Calculated properties

Task: estimate the DFT-r2SCAN result for the (01-12) surface of ZrNb3Mn6Si2 (P3m1).
Answer: γ_surf 2.4 J m-2

Task: estimate the DFT-r2SCAN result for Ni3Pd11Sb2 (C2/m).
Answer: computed VBM–CBM gap 0.0 eV

Q: What does r²SCAN+rVV10 give for Zn2SiAs4 (I41/amd)?
A: The mass per unit volume is 5.00 g/cc, the cohesive energy per atom is 3.09 eV per atom and the D(EF) is 0.149 per eV per atom.

Task: estimate the DFT-HSE06 result for K3AlTa4Si2O17 (#12).
Answer: computed direct band gap 3.99 eV